Computed values

## Mg3Y3Zn2Al, (10-10) film, about 13 Å thick (on the ordered crystal's own axes), with La for the outermost Y
r²SCAN results
density of states N(E) averaged over approximately EF ± 0.2 eV: 0.538 states/eV per atom

## PdNi3B2 in Fmm2
HSE06 results
density of states N(E) averaged over approximately EF ± 0.2 eV: 0.374 states/eV per atom

## YSc2Pd3 in P4/mmm, #123
optB88-vdW results
density of states N(E) averaged over approximately EF ± 0.2 eV: 0.677 states/eV per atom

## (0 1 0) RhGeO4 surface in Cmmm, #65, 12.6 Å thick
vdW-DF3-opt1 results
density of states N(E) averaged over approximately EF ± 0.2 eV: 0.506 states/eV per atom

## (1 0 0) TiFe2Al5 surface in I4/mmm, #139, 9.8 Å thick
r2SCAN+rVV10 results
density of states N(E) averaged over approximately EF ± 0.2 eV: 0.436 states/eV per atom
spin polarization near EF: -23.73 %
maximum local spin moment: 2.674 Bohr magnetons

## (11-20) CuSnSb surface in P3m1, #156, 10.1 Å thick
LDA results
density of states N(E) averaged over approximately EF ± 0.2 eV: 0.398 states/eV per atom

## (0 1 0) FeCoNi3 surface in Cmcm, #63, 17.3 Å thick
WC results
density of states N(E) averaged over approximately EF ± 0.2 eV: 0.972 states/eV per atom
spin polarization near EF: -65.77 %
maximum local spin moment: 2.682 Bohr magnetons

## (1 0 0) Ti2Ni2CuAl5 surface in P4/mbm, #127, 17.4 Å thick
HSE12 results
density of states N(E) averaged over approximately EF ± 0.2 eV: 0.253 states/eV per atom

## Heusler VCo2Ga
GGA-PBEsol results
density of states N(E) averaged over approximately EF ± 0.2 eV: 0.495 states/eV per atom
Fermi-surface average of vF: 2.362 10⁵ m/s
spin polarization near EF: 82.06 %
maximum local spin moment: 0.913 Bohr magnetons

## VTe4 in P4/nbm, #125, free-standing 2D crystal, layer count 2
r²SCAN results
density of states N(E) averaged over approximately EF ± 0.2 eV: 0.157 states/eV per atom
spin polarization near EF: 33.14 %
maximum local spin moment: 1.800 Bohr magnetons

## Sc2FeSi2 in C2/m, #12
r²SCAN results
density of states N(E) averaged over approximately EF ± 0.2 eV: 0.586 states/eV per atom

## (1 1 0) FeRh2In surface in Fm-3m, #225, 4.4 Å thick
GGA-PBEsol results
density of states N(E) averaged over approximately EF ± 0.2 eV: 0.686 states/eV per atom
spin polarization near EF: -17.87 %
maximum local spin moment: 3.161 Bohr magnetons

## (11-20) Hf2ZnN surface in R-3m, #166, 6.4 Å thick
LDA results
density of states N(E) averaged over approximately EF ± 0.2 eV: 0.681 states/eV per atom

## MnCoPtGa, (110)-oriented slab, around 8 Å in thickness
r²SCAN results
density of states N(E) averaged over approximately EF ± 0.2 eV: 0.364 states/eV per atom
spin polarization near EF: 5.67 %
maximum local spin moment: 4.057 Bohr magnetons

## La8Al2Ge in C2/m, (001) surface, 13.4 Å film
HISS results
density of states N(E) averaged over approximately EF ± 0.2 eV: 0.700 states/eV per atom

## WRh3 in Pm-3m, #221
r2SCAN+SOC results
density of states N(E) averaged over approximately EF ± 0.2 eV: 0.693 states/eV per atom
Fermi-surface average of vF: 3.868 10⁵ m/s